Simulation summary

| formula | space group | case | theory | remark | result | observed |
|---|---|---|---|---|---|---|
| MoRu | P-3m1 | - | PBEsol | - | calculated band gap 0.00 eV | Mo0.5Ru0.5 (alloy): band gap = 0 eV (a metal, no gap) |
| La2YBiTe2 | Imm2 | +1.2% axial strain in the [001] direction | TM | - | density of states within about 0.2 eV of the Fermi level 0.556 states/eV per atom | - |
| AgAlHBr3 | P1 | - | MS2 | - | hole mass (harmonic mean over directions) 1.633 m_e | - |
| In2Cu3SnSb3 | Cm | +3% axial strain in the [010] direction | PBEsol | - | uniaxial stress, positive in tension 0.552 GPa | - |
| tetragonal MoB | - | - | HISS | - | calculated band gap 0.00 eV | band gap = 0 eV (α, metallic, no gap) |
| MgCd2Te3 | Cc | -0.5% axial strain in the [010] direction | EV93 | - | hole mass (harmonic mean over directions) 0.332 m_e | - |
| Ir3CuAl3 | R3m | -2.4% isotropic strain within the (10-10) plane | MACE-MPA-0 (machine-learned potential) | - | volume 14.0 Å³ per atom | - |
| C4H4TlI3N2 | P-1 | at 4 GPa | N12 | doubtful | mean electron effective mass 0.87 electron masses | - |
| KInO2 | R-3m | - | MACE-MPA-0 (machine-learned potential) | - | lowest optical phonon at the zone centre (negative if imaginary) -115.8 cm⁻¹ | - |
| ScFeSb | P63mc | spins ferromagnetic | SOGGA | - | volume 17.5 Å³ per atom | - |
| CdZn2HgSe3Te | Cc | - | r2SCAN | - | hole mass (harmonic mean over directions) 0.197 m_e; energy relative to the Cm order with 67% unlike pairs 8.716 meV/atom | - |
| Cu2CdGeS2Te2 | Ama2 | - | PET-OMat-S (machine-learned potential) | - | formation energy -0.23 eV per atom | - |